DFT results

compound; system; functional; remark; adsorption energy with surface reaction, referenced to the gas-phase molecule (exothermic negative) [eV]
hexafluoroacetylacetone (enol) adsorbed on Si(111), with one H on each top Si atom; coverage 0.87 per nm², reacted: C5H3O2F6 (with H from the surface, on Si); RPBE-D3//r2SCAN+rVV10; "not checked against measurements; other products may be lower"; -1.22
Hf(NEtMe)4 adsorbed on amorphous InGaZnO4 with 6.9 OH per nm²; coverage 0.43 per nm², reacted: HfC12H33N4 (with H from the surface, on Ga and O); ωB97M-V//r2SCAN+rVV10; "not checked against measurements; one small patch, and a learned potential made the glass; the surface is metastable, as it has a lower form; other products may be lower"; -3.90
Si2H6 on Ru(0001) with one hcp-hollow O per four surface Ru atoms in a (2×2) arrangement; coverage 0.99 per nm², reacted: split into 2 × SiH2 (on O and Ru) and 2 × H (on Ru), 2 Si-H and 1 Si-Si bonds opened; rev-vdW-DF2; not checked against measurements; -5.36
MgCp2 adsorbed on dried amorphous SiO2, with strained, exposed Si and 1.4 free OH per nm²; coverage 0.69 per nm², reacted: split into MgC5H5 (on O) and C5H5 (on Si), 5 Mg-C bonds opened; ωB97M-V//r2SCAN+rVV10; "the same calculation in r2SCAN+rVV10 missed its lab check; one small patch, and a learned potential made the glass; the surface is metastable, as it has a lower form; other products may be lower"; -2.44
HfCp(NMe2)3 adsorbed on hydroxylated anatase TiO2(001), with 4.7 terminal OH per nm²; coverage 0.78 per nm², reacted: HfC11H24N3 (with H from the surface, on O); rev-vdW-DF2//r2SCAN+rVV10; "not checked against measurements; the real surface's reconstruction is left out; other products may be lower"; -1.56
HF adsorbed on bare tetragonal SrTiO3(001) with TiO2 termination; coverage 0.83 per nm², reacted: split into F (on Ti) and H (on O), 1 F-H bond opened; HSE06-D3//r2SCAN+rVV10; "not checked against measurements; the real surface's reconstruction is left out; other products may be lower"; -1.96
MeOH adsorbed on bare θ-TaN(0001), ending in Ta; coverage 1.12 per nm², reacted: split into CH3O (on Ta) and H (on Ta), 1 O-H bond opened; r2SCAN+rVV10; "this method missed its lab check; the surface is metastable, as it has a lower form; other products may be lower"; -3.88
H2Se on the hydroxylated (-111) facet of monoclinic-phase HfO2 bearing both terminal (2.3 nm⁻²) and bridging (2.3 nm⁻²) OH; coverage 0.76 per nm², reacted: split into SeH (on Hf) and H (on O), 1 Se-H bond opened; rev-vdW-DF2//r2SCAN+rVV10; "not checked against measurements; other products may be lower"; -0.98